Computed values

one Y atom on free-standing graphene with a single C vacancy whose 3 rim atoms are replaced by N
functional: rev-vdW-DF2 on r2SCAN+rVV10 geometries
remark: the same calculation in r2SCAN+rVV10 missed its lab check; the highest hop lies on one face, not in the crossing
relative energy of the permeation transition state (reference: isolated atom): -3.00 eV
relative energy of the pass-through transition state (zero: adatom on pristine sheet): -1.31 eV

orthorhombic GeSe, N substitutional on Se, chemical potentials referenced to the elemental phases
functional: DFT-HSE06
remark: not checked against measurements
ΔH_f (E_F = E_VBM + E_g/2): 1.56 eV
stable charge state q at midgap E_F: -1 e
formation energy in the +1 charge state with the Fermi level at the valence band maximum: 1.99 eV
formation energy in the -1 charge state with the Fermi level at the valence band maximum: 2.24 eV

Ta2C in P-3m1, Ag on C's site, rich limits set by the pure elements or spontaneous vacancies, ignoring other compounds
functional: PBEsol on r2SCAN geometries
remark: not checked against measurements
E_sol(Ag), Ta-rich, μ_Ag = E_bulk(Ag): 6.80 eV
E_sol(Ag), C-rich, μ_Ag = E_bulk(Ag): 8.80 eV

cubic AlN in F-43m, No. 216, Tl_Al at the (111) intrinsic stacking fault, charge state 0, relative to its bulk site
functional: HSE06 on r2SCAN geometries (VASP)
remark: not checked against measurements
site energy at 0.3 Å from the fault center toward the cation face (hexagonal stacking): 0.261 eV
relative energy of the site in a hexagonally stacked layer 2.2 Å from the fault centre towards the anion-terminated face: 0.095 eV
relative energy of the site in a cubic-stacked layer 4.7 Å from the fault centre towards the anion-terminated face: -0.004 eV